Simulation summary

When a Mg-on-Ti substitution (Mg_Ti) in Ta₂NbTi₂C₅ (R-3m, no. 166) (sublattice concentration 1/8) is calculated with DFT-HSE06 (remark: doubtful: it includes the strain energy of another functional's geometry), the energy of substitution is 3.7 eV.